DFT-r2SCAN gives Nb4ZnC2P (Amm2) an atomic volume of 14.1 Å³/atom.
DFT-PBEsol predicts that TaMnFe2Co4As4 (Pm) has an atomic volume of 12.5 Å³/atom.